| Crystal | Functional | Remark | Schottky barrier height for electrons [eV] | Schottky barrier height for holes [eV] | lab value |
|---|---|---|---|---|---|
| Pnma IrGe(001) on C2/c GdNbO4(010) | r2SCAN+rVV10 with HSE06 band edges | this method failed a lab check: a barrier's change between two metals on one substrate; 4f levels left out | 0.90 | 4.29 | - |
| LaSn3–CdSe(0001) interface | r2SCAN with HSE06 band edges | this method failed its lab check | 0.04 | 1.38 | - |
| Pm-3m PrHg(110)/Fd-3m Ag2MoO4(110) stack | r2SCAN+rVV10 with HSE06 band edges | this method failed a lab check: a barrier's change between two metals on one substrate; 4f levels left out | 1.10 | 2.39 | - |
| monolayer PtTe2 on Td-MoTe2 | r2SCAN+rVV10 with HSE06 band edges | this method failed a lab check: a barrier's change between two contacts, against spectra | 0.84 | -0.189 | - |
| Bi on 4H-SiC(0001) | r2SCAN with HSE06 band edges | this method failed its lab check | 1.22 | 1.91 | - |
| Mo2B on Si(001) | r2SCAN with HSE06 band edges | this method failed its lab check | 0.45 | 0.67 | - |
| Pm-3m SrMg(111)/P-3m1 La2O3(0001) stack | r2SCAN+rVV10 with HSE06 band edges | this method failed a lab check: a barrier's change between two metals on one substrate | 0.95 | 4.33 | - |
| IrO2 on 4H-SiC(0001) | r2SCAN with HSE06 band edges | this method failed its lab check | 1.49 | 1.65 | IrO2 on SiC (4H): Schottky barrier for electrons 1.64 eV (298 K, as-deposited contact, zero-bias apparent barrier, I-V) |